1. CoPS (Pca2_1), (100) facet, 10.7 Å thick film: HSE06 hybrid DFT electron affinity 4.62 eV
2. Ge7SiSn8 (P1), Al_Sn center (site 3 of 8), 1 in every 16 substituted: DFT-LDA density of states within about 0.4 eV of the Fermi level 0.129 states/eV per atom
3. GeSc5Se5 (C2/m), (100) facet, 5.7 Å thick film: HSE03 (remark: doubtful: it includes the strain energy of another functional's geometry) surface energy 1.36 J/m2
4. AlNaP2S6 (Fdd2): DD-RSH-CAM computed widest gap near the Fermi level 4.571 eV, computed gap between filled and empty levels 4.571 eV
5. Ir2Ta (Cmmm), (010) facet, 18.0 Å thick film: SCAN+rVV10 density of states within about 0.2 eV of the Fermi level 0.516 states/eV per atom
6. In5Ti2 (P4/mbm), Zr_Ti center, 1 in every 8 substituted: r2SCAN meta-GGA substitution energy -0.37 eV
7. romarchite (OSn), 2D sheet, N = 2 layers: rev-vdW-DF2 cleavage energy 0.42 J/m2
8. Rb2Co2NiS4 (Fmmm), (110) surface, 7.3 Å film: HSE06 hybrid DFT ionization potential 4.23 eV
9. AgCaSr (C2/m), (001) facet, 7.2 Å thick film: DFT (PBEsol) surface energy 0.58 J/m2
10. beta′-Mg9Si5, Ru_Si center (site 1 of 3), 1 in every 10 substituted: PET-OMat-S (machine-learned potential) substitution energy 1.27 eV
11. Co3Si7 (Im-3m): DFT (PBEsol) bulk modulus 187 GPa
12. Sr4CdInSnSi (Cm): r2SCAN meta-GGA volume 33.8 Å³/atom
13. GaIr2SnSr (Cmme): r2SCAN+SOC density of states within about 0.4 eV of the Fermi level 0.432 states/eV per atom
14. CdNa2STe (P3m1), (11-20) facet, 11.4 Å thick film: DFT-LDA (remark: doubtful: it includes the strain energy of another functional's geometry) surface energy 0.47 J/m2
15. hexagonal B2Ta, Y_Ta center, with 12.5% yttrium: DFT (PBEsol) density of states within about 0.4 eV of the Fermi level 0.297 states/eV per atom
16. NiAs-type TiSe (P63/mmc), (11-20) surface, 5.0 Å film: v2-sregTM density of states within about 0.2 eV of the Fermi level 1.004 states/eV per atom
17. Cd8Se5Te3 (Pm), Sb substituting for Se (site 1 of 5), 1 in 10: AM05 computed gap between filled and empty levels 0.000 eV
18. AuCu3Zn4 (P4/mmm), Sn_Zn center, 1 in every 16 substituted: WC (remark: doubtful: it includes the strain energy of another functional's geometry) substitution energy 0.90 eV
19. Cu3PtZn4 (Pmma), Al_Zn center (site 2 of 2), 1 in every 16 substituted: MS-PBEl density of states within about 0.4 eV of the Fermi level 0.291 states/eV per atom
20. Al (R-3m): r2SCAN meta-GGA lattice constant a 2.820 Å, lattice constant c 20.93 Å, density 2.798 g/cm³, mean distance to the nearest neighbour 2.820 Å, shortest distance between two atoms 2.820 Å [experimental value: Al (Fm-3m): density 2.699 g/cm³ (99.996% Al)]
21. Al3As2P (Imm2), (010) facet, 6.0 Å thick film: WC surface energy 0.92 J/m2
22. Ru7Ta3Ti2 (P-3m1): DFT (PBEsol) computed band gap 0.00 eV
23. MgSe3Zn2 (I-4m2), (100) facet, 6.1 Å thick film: PBEsol+D3 computed band gap 2.27 eV
24. CaMnCl4 (P2/m): r2SCAN meta-GGA (remark: doubtful) hole mass (harmonic mean over directions) 1.914 m_e